Simulation summary

| formula | symmetry | method | mean Bader basin volume (La) [Å³] | mean Bader basin volume (Ir) [Å³] | mean Bader basin volume (Se) [Å³] |
|---|---|---|---|---|---|
| La5IrSe4 | I4/mmm | r2SCAN+rVV10 | 23.0 | 33.6 | 32.7 |